Calculated properties

We ran HSE06 on Hg<sub>2</sub>SiSe<sub>4</sub> in I-42m, No. 121 (temperature: 300) and found that its BTE-predicted c-direction phonon thermal conductivity κ<sub>ph</sub> at 300 K in HSE06 is 1.08 W/mK.
When ZrMo<sub>2</sub>N in P4/nmm, No. 129 is calculated with r2SCAN, the atomic volume is 14.0 Å³/atom.
We ran r2SCAN on Ca<sub>3</sub>MgH<sub>2</sub> in Cmcm, No. 63 (remark: the magnetic order is undecided) and found that its max. atomic moment is 0.05 μ_B, its saturation magnetisation μ_0M_s is 0.01 T and its magnitude of the spin polarization at the Fermi level is 4 %.
We ran r2SCAN+rVV10 with independent particles and HSE06's gap on Cu<sub>2</sub>MgSiSeS<sub>3</sub> in Cm, No. 8 and found that its spread of the absorption onset energy E<sub>onset</sub> between polarisations is 0.30 eV, its electronic contribution to the relative permittivity at the independent-particle level is 6.01, its photovoltaic efficiency limit for an absorber thickness of 500 nm is 6.2 % and its α(589 nm) is 0.00 per μm.
When RaTiO<sub>3</sub> in Amm2, No. 38 is calculated with r2SCAN, the ion-clamped dielectric constant (r²SCAN) is 4.91.
When Gd<sub>4</sub>TiO<sub>4</sub>Se<sub>4</sub> in C2/m, No. 12 is calculated with r2SCAN, the formation energy from the elements is -2.89 eV/atom.
When Sc3Be2Si4 in C2/m is calculated with linear response in r2SCAN, the electron-phonon coupling constant λ is 0.23.
When YGa2S4 in R-3m is calculated with r2SCAN+rVV10, the atomic volume is 22.6 Å³/atom.